Simulation summary

chalcopyrite GaCuS₂, share: 30
functional: HSE06 with 30% exact exchange
band gap calculated using HSE06 with 30% Hartree–Fock exchange: 2.47 eV
experiment: band gap 2.49 eV (chalcopyrite, direct)